Zn2CuCdSe4 (I-42m) | PET-OMat-S (machine-learned potential) | C44: 23.08 GPa | νH: 0.364 | polycrystalline P-wave velocity: 3.777 km s⁻¹ | vt (polycrystal): 1.746 km s⁻¹ | ΘD (elastic): 202.4 K
Sn2In (I4/mmm) | HSE06 (remark: doubtful: it relaxed to a cell whose proportions differ from the given one's by over 8%) | C44: 18.79 GPa
Co2Pu (Fd-3m) | PBEsol (remark: doubtful) | C44: 57.25 GPa | largest local magnetic moment (spin contribution): 4.477 Bohr magnetons | νH: 0.340 | polycrystalline P-wave velocity: 3.660 km s⁻¹ | vt (polycrystal): 1.803 km s⁻¹ | ΘD (elastic): 251.3 K
NiPt2CoMn2 (P4mm) | MACE-MPA-0 (machine-learned potential) (remark: not the ground state) | C44: 112.0 GPa | νH: 0.322 | polycrystalline P-wave velocity: 4.668 km s⁻¹ | vt (polycrystal): 2.393 km s⁻¹ | ΘD (elastic): 333.0 K
Hf8Ru3Pd (P4/mmm) | PBEsol | C44: 79.73 GPa | νH: 0.299 | polycrystalline P-wave velocity: 4.280 km s⁻¹ | vt (polycrystal): 2.293 km s⁻¹ | ΘD (elastic): 290.0 K
Sr2Pd4As3Pb (P-4m2) | PET-MAD-S 1.6 (machine-learned potential) | C44: 28.89 GPa | νH: 0.355 | polycrystalline P-wave velocity: 3.855 km s⁻¹ | vt (polycrystal): 1.827 km s⁻¹ | ΘD (elastic): 221.7 K
Mo5VTa2 (I4/mmm) | PET-MAD-S 1.6 (machine-learned potential) | C44: 68.29 GPa | νH: 0.298 | polycrystalline P-wave velocity: 4.958 km s⁻¹ | vt (polycrystal): 2.659 km s⁻¹ | ΘD (elastic): 351.3 K
Fe4Co2PdNi (P4mm) | MACE-MPA-0 (machine-learned potential) (remark: doubtful: it relaxed to a cell whose proportions differ from the given one's by over 8%) | C44: 114.1 GPa | νH: 0.350 | polycrystalline P-wave velocity: 5.458 km s⁻¹ | vt (polycrystal): 2.625 km s⁻¹ | ΘD (elastic): 380.4 K
Mo3Al (Fm-3m) | r2SCAN | C44: 111.6 GPa | νH: 0.363 | polycrystalline P-wave velocity: 6.123 km s⁻¹ | vt (polycrystal): 2.836 km s⁻¹ | ΘD (elastic): 382.7 K
Ru2BaSbP (I4mm) | PET-OMAD-S (machine-learned potential) | C44: 38.64 GPa | νH: 0.273 | polycrystalline P-wave velocity: 4.114 km s⁻¹ | vt (polycrystal): 2.299 km s⁻¹ | ΘD (elastic): 274.0 K
Co4NbHf5 (P4/mmm) | PET-OMat-S (machine-learned potential) | C44: 58.04 GPa | νH: 0.347 | polycrystalline P-wave velocity: 4.160 km s⁻¹ | vt (polycrystal): 2.011 km s⁻¹ | ΘD (elastic): 263.8 K
AlIn5P4Sb2 (P3m1) | PBEsol | C44: 23.13 GPa | νH: 0.298 | Vickers hardness (empirical model): 4.087 GPa | polycrystalline P-wave velocity: 4.380 km s⁻¹ | vt (polycrystal): 2.350 km s⁻¹ | ΘD (elastic): 259.3 K
HfTa3Mo4 (P4/mmm) | PET-OMat-S (machine-learned potential) | C44: 34.51 GPa | νH: 0.389 | polycrystalline P-wave velocity: 4.478 km s⁻¹ | vt (polycrystal): 1.906 km s⁻¹ | ΘD (elastic): 248.8 K
LiAg2SbTe4 (I-42m) | MACE-MPA-0 (machine-learned potential) | C44: 10.15 GPa | νH: 0.374 | polycrystalline P-wave velocity: 2.621 km s⁻¹ | vt (polycrystal): 1.177 km s⁻¹ | ΘD (elastic): 122.0 K
Pt2AgCu4 (R3m) | SevenNet-0 (machine-learned potential) | C44: 33.44 GPa | νH: 0.378 | polycrystalline P-wave velocity: 4.120 km s⁻¹ | vt (polycrystal): 1.822 km s⁻¹ | ΘD (elastic): 253.3 K
HgInTeI (P3m1) | MACE-MPA-0+D3(BJ) (machine-learned potential) | C44: 8.62 GPa | νH: 0.273